Within r2SCAN, the (21-30) surface of AgZn3 (P63/mmc) is found to have a surface energy σ of 0.90 J/m2.
Within r2SCAN, the (103) surface of LiHf2N3 (Immm) is found to have a surface energy σ of 1.39 J/m2.
The (11-20) surface of BeSi2S (R3m) was studied in r2SCAN, where its surface energy σ equals 1.08 J/m2.
Within r2SCAN, the (101) facet of NdMnB4 (Pbam, #55) is found to have a surface energy σ of 2.15 J/m2.
The (331) facet of half-Heusler MgAgAs was studied in r2SCAN, where its surface energy σ equals 0.46 J/m2.
Within r2SCAN, the (10-11) facet of W5B4C3 (P-6m2, #187) is found to have a surface energy σ of 3.87 J/m2.
The (101) surface of Ni8Pt (Immm) was studied in r2SCAN, where its surface energy σ equals 2.22 J/m2.
Within r2SCAN+rVV10, the (010) facet of (C2H6)(CH4)(HCl)2(PClF2) (P1, #1) (remark: perhaps lowered by a distortion) is found to have a surface energy σ of 0.08 J/m2.